Simulation summary

When V6MoW3 (Amm2) (on the lattice of Nb6MoW3) is calculated with HISS, the calculated bandgap is 0.00 eV.

When Hf2GaC (#166) (under uniaxial strain of +0.75% in the [11-20] direction) is calculated with HSE06, the electronic density of states near the Fermi level (within about 0.2 eV) is 0.231 states/eV per atom, the avg. Fermi velocity vF is 6.619 10⁵ m/s, the energy relative to the unstrained structure is 0.734 meV/atom and the longitudinal stress in uniaxial tension (+) or compression (−) is 1.893 GPa.

We ran GGA-PBEsol on LaSc2Ga2N5 (#166) and found that its ΔEf is -1.05 eV/atom.

We ran r²SCAN+D4 on AlGa2PAs2 (#119) and found that its lowest ω_opt(Γ) (< 0 if imaginary) is 87.66 1/cm, its average ε∞ is 9.532 and its polarization-averaged long-wavelength refractive index is 3.087.